First-principles data

| compound | symmetry | system | theory | remark | result |
|---|---|---|---|---|---|
| m-hafnium(IV) oxide | - | P_O, most stable geometry for each charge state | r2SCAN meta-GGA | not checked against measurements | lowest principal value of the elastic dipole (positive if it expands the crystal) (charge +1, Fermi level at the valence band top) 4.1 eV; middle principal value of the elastic dipole (positive if it expands the crystal) (charge +1, Fermi level at the valence band top) 12.3 eV; highest principal value of the elastic dipole (positive if it expands the crystal) (charge +1, Fermi level at the valence band top) 19.3 eV |
| 4H-carborundum | P6₃mc, No. 186 | Pᵢ, at the global minimum of its migration energy profile | HSE06 hybrid DFT | a rival form or path lies close; not checked against measurements | lowest principal value of the elastic dipole (positive if it expands the crystal) (charge +3, Fermi level at the valence band top) 26.9 eV; middle principal value of the elastic dipole (positive if it expands the crystal) (charge +3, Fermi level at the valence band top) 33.1 eV; highest principal value of the elastic dipole (positive if it expands the crystal) (charge +3, Fermi level at the valence band top) 43.9 eV |